Relaxed structures from a DFT study of Se on N's site at the threading screw (c-type) dislocation in AlN (P63mc)

They can include metastable forms and reference structures, such as a clean host or a free molecule. Learned potentials proposed many of the starting structures, and made any amorphous part.

The defect in the dipole's cell (Al336N335Se, charge +1), relaxed in r2SCAN:
672
Lattice="17.0646 -18.8737 2.4891 20.2065 18.8737 -2.4891 0 0 9.9566" pbc="T T T"
N 26.639 11.683 -1.419
N 17.381 11.671 -1.333
N 15.847 14.323 -1.321
N 20.459 11.692 -1.208
N 23.55 11.694 -1.238
N 18.91 14.404 -1.105
N 22.005 14.403 -1.053
Al 14.239 9.887 -1.024
Al 26.662 9.882 -0.874
Al 15.807 7.223 -0.824
Al 17.357 9.882 -0.767
Al 15.802 12.536 -0.827
N 20.448 17.107 -0.801
Al 25.113 7.191 -0.745
Al 20.454 9.888 -0.655
Al 23.558 9.889 -0.691
Al 25.114 12.578 -0.677
Al 17.352 4.508 -0.555
Al 18.904 7.192 -0.647
Al 22.009 7.192 -0.621
Al 18.9 12.583 -0.627
Al 22.006 12.584 -0.576
Al 20.458 4.501 -0.464
Al 23.573 4.496 -0.517
Al 17.339 15.269 -0.521
Al 20.451 15.275 -0.394
Al 18.908 1.817 -0.227
Al 22.023 1.813 -0.217
N 4.919 4.492 -0.106
N 31.181 1.854 -0.012
Al 23.535 -0.872 0.121
Al 1.797 0.877 0.086
Al 4.897 0.876 0.089
Al 35.949 0.874 0.132
N 7.983 4.61 0.096
Al 14.115 -0.907 0.201
Al 7.944 0.919 0.247
N 9.336 2.07 0.172
N 32.826 4.512 0.21
Al 26.575 -0.921 0.304
Al 32.751 0.913 0.255
N 9.604 7.204 0.401
Al 15.758 -3.554 0.501
Al 25.09 -3.586 0.533
Al 6.464 3.58 0.481
N 11.165 9.892 0.543
N 11.065 -4.497 0.601
N 11.162 4.502 0.587
N 29.791 -4.502 0.67
Al 29.697 -1.499 0.737
Al 11.068 1.496 0.672
N 29.706 4.5 0.682
Al 12.659 -3.518 0.825
Al 7.991 6.342 0.808
N 12.715 7.204 0.759
Al 26.612 -6.342 0.896
Al 31.302 3.52 0.897
Al 9.455 3.766 0.881
N 28.184 7.192 0.88
N 14.264 9.9 0.877
Al 28.08 -3.768 0.953
N 12.876 1.962 1.04
N 26.628 9.879 1.025
N 7.974 -4.485 1.054
N 31.506 -1.96 1.103
N 26.619 4.487 1.126
N 14.285 4.554 1.097
N 15.821 7.211 1.076
N 17.365 9.901 1.131
N 15.808 12.602 1.068
Al 11.121 -6.279 1.18
N 9.559 -1.738 1.221
Al 11.127 6.301 1.166
N 25.081 7.189 1.15
N 20.451 9.896 1.245
N 23.539 9.897 1.208
N 25.088 12.597 1.225
Al 9.558 -8.988 1.32
Al 29.748 -6.297 1.269
N 4.898 -4.476 1.344
N 28.196 1.735 1.286
N 17.349 4.475 1.344
Al 29.771 6.278 1.281
N 18.904 7.184 1.252
N 21.995 7.186 1.28
Al 12.683 8.997 1.317
N 18.906 12.608 1.272
N 21.996 12.603 1.323
N 20.445 4.475 1.437
N 23.543 4.478 1.385
N 17.349 15.312 1.37
Al 9.558 -3.618 1.511
N 6.426 -1.776 1.526
Al 28.212 8.981 1.466
Al 14.227 11.689 1.472
N 20.447 15.303 1.504
Al 8.009 -6.299 1.551
Al 31.335 -3.678 1.631
N 34.402 -1.747 1.628
N 15.771 1.752 1.582
N 25.068 1.778 1.573
Al 28.203 3.616 1.582
Al 12.709 3.682 1.559
Al 14.243 6.345 1.575
Al 26.657 6.298 1.639
Al 15.793 9.007 1.62
N 3.347 -1.77 1.665
N 18.884 1.772 1.673
N 21.989 1.774 1.683
Al 25.1 8.984 1.717
Al 17.341 11.689 1.745
Al 26.646 11.652 1.664
Al 15.764 14.389 1.732
Al 17.339 6.299 1.813
Al 18.896 8.99 1.798
Al 22 8.99 1.833
Al 23.551 11.683 1.84
Al 6.463 -3.611 1.914
Al 15.777 3.611 1.916
Al 20.447 6.295 1.913
Al 23.552 6.296 1.862
Al 20.445 11.687 1.868
N 17.305 -0.923 1.996
N 20.43 -0.917 1.989
N 23.537 -0.924 2.025
N 1.792 0.922 1.987
N 4.9 0.927 1.994
N 35.94 0.929 2.026
Al 25.107 3.612 1.967
Al 18.881 14.383 1.971
Al 21.997 14.377 2.024
Al 3.354 -3.602 2.073
N 14.093 -0.969 2.121
N 7.95 0.935 2.112
Al 18.887 3.606 2.077
Al 21.997 3.605 2.093
Al 7.88 -0.892 2.222
N 26.579 -0.936 2.168
Al 32.768 -0.949 2.245
Al 10.666 -0.718 2.203
Al 14.138 0.954 2.191
N 32.729 0.972 2.174
N 18.865 -14.388 2.333
N 18.874 -3.602 2.269
N 21.996 -3.599 2.287
Al 4.89 -0.916 2.334
Al 29.305 0.715 2.267
Al 17.319 0.92 2.34
Al 26.521 0.891 2.276
Al 20.433 17.065 2.27
N 15.735 -14.389 2.424
N 15.747 -3.603 2.395
N 25.105 -3.616 2.438
Al 1.795 -0.914 2.373
Al 35.951 -0.913 2.371
Al 20.434 0.92 2.374
Al 23.53 0.919 2.366
N 10.978 0.996 2.432
N 6.48 3.611 2.385
N 17.307 -11.731 2.519
N 20.431 -11.72 2.49
N 17.293 -6.272 2.499
N 20.46 -6.268 2.45
N 23.554 -6.297 2.545
N 29.608 -1.001 2.499
N 23.526 -11.651 2.608
N 15.732 -8.986 2.63
N 18.875 -8.99 2.571
N 22.016 -8.965 2.554
N 14.196 -11.677 2.694
N 25.114 -8.995 2.739
N 14.202 -6.332 2.697
N 12.634 -3.676 2.73
Al 18.873 -1.764 2.672
Al 21.986 -1.765 2.691
Al 15.738 -1.749 2.733
Al 3.349 1.771 2.674
N 9.559 3.692 2.741
N 8.035 6.321 2.708
N 26.653 -6.323 2.795
N 28.182 -3.695 2.812
Al 25.068 -1.778 2.82
Al 6.438 1.773 2.773
Al 34.375 1.755 2.777
N 31.276 3.677 2.802
Al 17.31 -15.309 2.875
Al 20.422 -15.31 2.856
N 12.628 -8.988 2.889
Al 20.44 -4.446 2.929
N 9.618 8.983 2.882
Al 14.195 -15.31 3.039
N 11.069 -11.677 2.994
Al 20.488 -9.926 3.039
Al 18.883 -7.114 3.008
Al 23.541 -4.474 3.009
Al 17.321 -4.447 2.981
Al 9.497 1.846 3.044
Al 4.915 4.463 2.966
Al 15.751 -12.623 3.142
Al 18.875 -12.624 3.051
Al 21.989 -12.613 3.088
Al 17.269 -9.939 3.073
Al 21.995 -7.167 3.117
N 11.078 -6.298 3.08
Al 28.125 -1.85 3.108
N 11.167 6.277 3.066
Al 23.541 -9.876 3.231
N 9.524 -8.986 3.217
Al 15.776 -7.194 3.21
N 29.784 -6.277 3.17
Al 14.236 -4.527 3.18
Al 7.984 4.514 3.226
Al 32.879 4.527 3.248
N 29.728 6.3 3.182
N 12.718 8.974 3.216
Al 14.203 -9.894 3.331
Al 25.083 -7.195 3.285
Al 26.608 -4.517 3.297
Al 12.723 -1.952 3.317
Al 12.657 -12.59 3.377
N 9.418 -3.725 3.379
Al 31.361 1.953 3.382
N 28.184 8.991 3.365
N 14.268 11.678 3.369
Al 26.651 -9.88 3.475
Al 12.667 -7.197 3.479
N 7.951 -6.329 3.451
N 31.298 -3.523 3.528
N 12.677 3.525 3.456
N 28.065 3.725 3.451
N 14.256 6.274 3.468
N 26.604 6.332 3.539
Al 9.578 7.191 3.472
N 15.814 8.979 3.517
Al 11.105 -9.897 3.622
Al 28.195 -7.186 3.585
N 25.077 8.997 3.617
Al 11.138 9.892 3.623
N 17.369 11.682 3.64
N 26.631 11.672 3.565
N 15.834 14.387 3.615
Al 11.095 -4.508 3.666
Al 11.081 4.496 3.685
Al 29.738 4.509 3.748
N 17.353 6.271 3.711
N 18.908 8.978 3.697
N 21.996 8.986 3.734
N 23.546 11.7 3.74
Al 9.558 -7.206 3.837
Al 29.705 -4.493 3.767
N 6.424 -3.577 3.823
N 10.959 -1.376 3.798
N 15.792 3.567 3.806
N 20.447 6.276 3.812
N 23.534 6.28 3.764
Al 12.672 7.192 3.848
N 20.456 11.693 3.769
N 29.6 1.37 3.863
N 25.072 3.579 3.877
N 18.91 14.398 3.874
N 22.007 14.405 3.925
N 3.335 -3.573 3.972
N 18.89 3.577 3.974
N 21.984 3.576 3.991
Al 28.208 7.204 3.95
Al 14.234 9.887 3.956
N 7.901 -0.872 4.069
N 14.131 0.87 4.105
N 26.543 0.869 4.125
Al 26.655 9.879 4.108
Al 15.794 12.575 4.128
Al 7.961 -4.595 4.171
Al 9.283 -2.058 4.205
N 4.876 -0.881 4.233
N 32.755 -0.867 4.16
N 17.314 0.885 4.231
Al 14.204 4.492 4.15
Al 26.607 4.594 4.242
Al 15.783 7.194 4.153
Al 25.087 7.22 4.235
Al 17.344 9.884 4.206
N 20.465 17.105 4.172
Al 31.09 -1.765 4.324
N 1.786 -0.883 4.271
N 35.94 -0.879 4.263
N 20.431 0.888 4.272
N 23.521 0.883 4.265
Al 12.467 1.771 4.263
Al 27.924 2.055 4.268
Al 18.889 7.191 4.328
Al 20.447 9.889 4.322
Al 23.549 9.898 4.287
Al 25.113 12.583 4.302
Al 4.895 -4.504 4.422
Al 17.32 4.499 4.42
Al 21.995 7.196 4.358
Al 18.898 12.58 4.351
Al 22.004 12.586 4.402
Al 20.437 4.502 4.513
Al 23.54 4.506 4.463
Al 17.346 15.264 4.456
N 15.806 -1.808 4.627
N 18.899 -1.795 4.57
N 22.018 -1.796 4.591
Al 34.342 -1.803 4.647
N 3.377 1.798 4.573
Al 15.713 1.811 4.601
Al 20.455 15.273 4.581
Al 3.34 -1.812 4.749
Al 6.428 -1.812 4.663
N 25.155 -1.806 4.722
N 6.523 1.792 4.674
Al 18.868 1.816 4.743
Al 25.069 1.814 4.71
N 34.435 1.81 4.671
N 17.308 -15.266 4.775
N 20.425 -15.267 4.757
N 20.452 -4.473 4.827
Al 21.982 1.816 4.767
N 14.181 -15.266 4.933
N 20.485 -9.912 4.929
N 18.888 -7.133 4.894
N 17.332 -4.482 4.877
N 23.573 -4.497 4.912
N 9.705 1.848 4.902
N 4.952 4.458 4.867
N 15.746 -12.591 5.039
N 18.877 -12.581 4.952
N 22 -12.586 4.987
N 17.285 -9.925 4.961
N 21.996 -7.186 5.022
N 28.337 -1.856 4.966
N 23.56 -9.88 5.128
Al 18.884 -8.982 5.099
N 15.797 -7.226 5.113
N 14.268 -4.609 5.076
N 12.914 -2.068 5.149
Al 17.35 -0.866 5.067
Al 20.454 -0.868 5.065
Al 23.574 -0.868 5.109
Al 1.815 0.874 5.064
Al 4.935 0.87 5.077
Al 35.985 0.874 5.097
N 8.065 4.504 5.117
N 32.901 4.61 5.146
Al 17.303 -17.102 5.176
N 14.198 -9.881 5.227
N 25.116 -7.2 5.182
N 26.692 -4.515 5.188
Al 14.302 -0.909 5.224
Al 26.766 -0.917 5.233
Al 8.136 0.908 5.176
N 31.549 2.071 5.215
N 12.64 -12.542 5.269
Al 18.894 -3.552 5.345
Al 32.937 0.912 5.281
Al 18.871 -14.411 5.415
N 12.648 -7.202 5.381
Al 22.013 -3.556 5.361
N 9.622 7.192 5.371
Al 15.757 -14.418 5.499
N 11.08 -9.889 5.521
N 28.242 -7.201 5.483
Al 20.441 -6.25 5.513
Al 15.782 -3.57 5.456
Al 25.114 -3.572 5.528
Al 6.496 3.55 5.475
N 11.176 9.885 5.522
Al 17.315 -11.711 5.58
Al 20.443 -11.702 5.553
Al 21.994 -8.984 5.629
Al 17.343 -6.259 5.562
Al 23.552 -6.271 5.628
N 11.087 -4.499 5.564
Al 11.18 -1.494 5.649
N 11.184 4.498 5.578
N 29.725 4.505 5.648
Al 23.53 -11.68 5.693
Al 15.785 -9.011 5.706
N 9.534 -7.198 5.737
N 29.811 -4.502 5.661
Al 29.819 1.495 5.715
N 12.713 7.19 5.745
Al 14.218 -11.683 5.764
Al 25.104 -8.984 5.812
Al 14.261 -6.34 5.789
Al 9.591 3.518 5.803
Al 8.042 6.278 5.781
Al 26.653 -6.288 5.867
Al 12.794 -3.763 5.859
Al 28.214 -3.523 5.876
Al 31.433 3.764 5.932
N 28.181 7.21 5.851
N 14.27 9.882 5.854
Al 12.659 -8.991 5.959
N 9.372 -1.959 6.016
N 14.273 4.488 6.033
N 15.816 7.189 6.048
N 26.636 9.903 6.007
N 15.849 12.543 6.028
Al 11.111 -11.681 6.079
Al 11.121 -6.296 6.144
N 7.963 -4.549 6.074
N 28.011 1.961 6.08
N 26.608 4.556 6.146
N 25.077 7.213 6.135
N 17.374 9.875 6.105
N 12.689 1.742 6.2
Al 11.128 6.28 6.157
Al 29.766 6.299 6.249
N 18.907 7.178 6.229
N 20.456 9.893 6.223
N 23.541 9.907 6.187
N 25.1 12.609 6.2
Al 9.562 -8.99 6.293
Al 29.745 -6.281 6.26
N 4.898 -4.469 6.322
N 31.32 -1.736 6.265
N 17.35 4.479 6.322
N 21.997 7.186 6.259
Al 12.69 8.985 6.296
N 18.918 12.596 6.252
N 22.005 12.605 6.301
N 20.451 4.475 6.415
N 23.545 4.476 6.363
Al 28.214 8.997 6.446
Al 14.245 11.669 6.439
N 17.382 15.298 6.365
Al 9.538 -3.677 6.537
N 15.821 1.783 6.504
Al 12.689 3.621 6.489
Al 14.239 6.301 6.529
N 20.469 15.303 6.48
Al 8.004 -6.339 6.553
Al 31.313 -3.617 6.561
N 34.45 -1.775 6.551
N 6.476 -1.747 6.559
N 18.902 1.777 6.644
N 25.119 1.753 6.605
Al 28.182 3.678 6.609
Al 26.652 6.343 6.641
Al 15.795 8.988 6.593
Al 26.669 11.687 6.642
N 3.364 -1.767 6.65
N 22.009 1.773 6.668
Al 25.103 9.005 6.7
Al 17.365 11.654 6.722
Al 15.847 14.281 6.731
Al 17.342 6.298 6.791
Al 23.556 6.297 6.841
Al 18.904 8.98 6.776
Al 22.005 8.991 6.812
Al 20.458 11.682 6.847
Al 23.562 11.692 6.818
Al 6.47 -3.605 6.893
Al 15.784 3.617 6.893
Al 25.116 3.609 6.947
Al 20.451 6.293 6.891
N 17.346 -0.915 6.973
N 20.46 -0.911 6.966
N 23.587 -0.918 7.003
N 1.819 0.923 6.965
N 4.944 0.928 6.972
N 35.983 0.928 7.003
Al 18.913 14.371 6.952
Al 22.016 14.379 7.003
N 17.325 -17.072 7.074
Al 3.359 -3.599 7.055
N 14.291 -0.922 7.088
N 32.936 0.934 7.147
N 8.156 0.973 7.098
Al 18.894 3.609 7.052
Al 22.005 3.605 7.074
N 18.89 -3.584 7.249
N 26.788 -0.974 7.153
Al 8.109 -0.949 7.168
Al 30.212 -0.717 7.247
Al 11.581 0.72 7.18
Al 14.364 0.903 7.199
Al 26.749 0.948 7.223
N 18.88 -14.39 7.314
N 22.03 -3.579 7.259
Al 4.928 -0.913 7.316
Al 32.996 -0.894 7.256
Al 35.989 -0.915 7.343
Al 17.357 0.927 7.313
Al 23.572 0.921 7.349
Al 20.473 17.064 7.255
N 15.75 -14.405 7.397
Se 18.876 -8.986 7.438
N 20.47 -6.221 7.424
N 15.75 -3.583 7.361
N 25.132 -3.613 7.423
N 11.268 -0.994 7.41
Al 1.813 -0.914 7.351
Al 20.455 0.925 7.352
N 6.502 3.607 7.371
N 17.278 -11.747 7.496
N 20.483 -11.748 7.469
N 22.069 -8.997 7.544
N 23.564 -6.294 7.526
N 17.301 -6.223 7.476
N 29.907 0.999 7.477
N 23.563 -11.689 7.594
N 15.698 -8.998 7.624
Al 3.377 1.77 7.649
N 14.209 -11.651 7.67
N 25.149 -8.996 7.709
N 14.216 -6.316 7.689
N 12.686 -3.689 7.719
Al 22.021 -1.751 7.665
Al 18.9 -1.749 7.654
Al 6.51 1.755 7.71
N 9.617 3.675 7.708
N 8.048 6.329 7.671
Al 20.438 -15.317 7.833
N 26.673 -6.333 7.757
N 28.242 -3.679 7.78
Al 25.144 -1.759 7.755
Al 15.802 -1.75 7.752
Al 34.448 1.773 7.8
N 31.332 3.694 7.79
Al 17.325 -15.315 7.853
N 12.603 -8.971 7.86
Al 17.311 -4.402 7.943
Al 20.476 -4.4 7.893
N 9.616 8.982 7.864
Al 14.21 -15.308 8.001
Al 18.882 -12.619 8.012
N 11.078 -11.662 7.983
N 11.079 -6.27 8.046
Al 23.559 -4.466 7.99
Al 12.749 -1.842 8.023
Al 4.927 4.454 7.954
Al 15.735 -12.658 8.106
Al 22.028 -12.666 8.06
Al 22.001 -7.171 8.082
Al 31.39 1.847 8.087
N 11.171 6.297 8.058
N 29.731 6.279 8.149
Al 20.727 -10.067 8.22
Al 23.61 -9.897 8.202
N 9.521 -8.965 8.195
Al 15.787 -7.187 8.185
Al 18.893 -6.828 8.185
N 29.791 -6.301 8.161
Al 14.26 -4.507 8.207
Al 26.64 -4.531 8.227
Al 8.013 4.527 8.157
N 12.722 8.983 8.194
Al 17.042 -10.075 8.265
Al 14.157 -9.876 8.308
Al 25.097 -7.197 8.253
Al 9.525 1.952 8.296
Al 32.907 4.513 8.277
N 28.187 8.98 8.345
N 14.273 11.673 8.34
Al 12.687 -12.539 8.367
N 7.99 -6.268 8.447
N 31.453 -3.724 8.43
N 9.569 -3.52 8.435
Al 28.156 -1.955 8.361
N 12.83 3.725 8.359
N 14.297 6.329 8.429
Al 26.668 -9.893 8.453
Al 12.666 -7.181 8.452
N 28.217 3.523 8.506
N 26.644 6.276 8.535
Al 9.58 7.193 8.456
N 15.827 8.995 8.493
Al 11.094 -9.88 8.606
Al 28.201 -7.195 8.568
Al 11.153 4.509 8.645
N 25.091 8.982 8.597
Al 11.138 9.885 8.602
Al 11.164 -4.489 8.664
Al 29.779 -4.51 8.727
Al 29.81 4.493 8.746
N 17.367 6.28 8.693
N 23.549 6.271 8.739
N 18.918 8.975 8.677
N 22.003 8.982 8.712
Al 9.572 -7.184 8.828
N 6.455 -3.56 8.784
N 29.917 -1.371 8.843
N 11.29 1.374 8.778
N 15.825 3.58 8.802
N 25.104 3.565 8.837
N 20.459 6.274 8.791
Al 12.689 7.205 8.815
Al 28.225 7.189 8.94
N 3.357 -3.571 8.952
N 14.35 0.875 9.049
N 18.913 3.577 8.951
N 22.008 3.575 8.972
Al 8.041 -4.485 9.129
N 8.114 -0.865 9.083
N 32.975 -0.87 9.104
N 26.759 0.865 9.138
Al 14.287 4.597 9.15
Al 31.593 -2.056 9.248
Al 9.775 -1.766 9.241
N 1.817 -0.881 9.249
N 4.933 -0.877 9.209
N 35.998 -0.878 9.243
N 17.372 0.886 9.213
N 23.578 0.881 9.242
Al 12.965 2.059 9.185
Al 26.688 4.488 9.2
N 20.462 0.888 9.25
Al 28.424 1.764 9.302
Al 4.927 -4.492 9.398
N 3.349 1.805 9.547
Al 6.532 -1.804 9.579
N 18.872 -1.794 9.554
N 21.989 -1.798 9.564
N 6.442 1.816 9.605
Al 15.82 1.817 9.643
Al 25.177 1.806 9.627
N 20.44 -15.268 9.733
Al 3.38 -1.808 9.721
N 15.73 -1.792 9.655
N 25.077 -1.82 9.651
Al 34.45 -1.811 9.688
N 34.362 1.802 9.7
N 17.319 -15.266 9.754
N 17.306 -4.473 9.848
N 20.436 -4.477 9.796
N 14.202 -15.262 9.906
N 18.878 -12.585 9.912
N 23.548 -4.501 9.89
N 12.55 -1.849 9.88
N 15.751 -12.585 10.008
N 22.003 -12.593 9.96
N 21.993 -7.185 9.98
N 18.877 -7.139 10.03
Al 20.435 -0.869 10.045
N 17.284 -9.912 10.106
N 20.471 -9.909 10.065
N 23.561 -9.889 10.097
N 15.76 -7.19 10.079
N 26.612 -4.615 10.123
N 14.189 -4.507 10.098
Al 17.314 -0.864 10.058
Al 17.329 -17.102 10.158
N 14.182 -9.877 10.204
N 25.094 -7.23 10.154
N 27.967 -2.074 10.193
N 12.653 -12.552 10.265
Al 18.878 -3.554 10.327
Al 21.994 -3.557 10.345
Al 18.88 -14.416 10.388
N 12.63 -7.193 10.351
Al 15.768 -14.412 10.48
N 11.075 -9.887 10.502
N 28.229 -7.207 10.471
Al 20.47 -6.238 10.53
Al 17.323 -11.748 10.599
Al 20.437 -11.744 10.568
Al 18.88 -8.982 10.581
Al 22.025 -8.961 10.631
Al 23.545 -6.275 10.598
Al 17.292 -6.238 10.578
Al 23.534 -11.685 10.665
Al 15.734 -8.968 10.711
N 9.535 -7.191 10.724
Al 14.224 -11.68 10.754
Al 25.096 -9.001 10.797
Al 14.213 -6.282 10.761
Al 12.65 -8.982 10.947
Al 11.112 -11.686 11.054
N 17.297 -17.07 12.058
